adsorbate-free Cu(111) surface, ordered monolayer of the thiol C7H8S (R-SH → RS* + ½ H2, R = benzyl), 4.55 molecules/nm², 2 per cell
functional: optB88-vdW on rev-vdW-DF2 geometries
remark: this kind of calculation missed its lab check; without the metal adatoms that real thiolates bind; such changes were mostly too negative; noisy by about 0.05 eV
work-function modification Δϕ due to the coating: -1.10 eV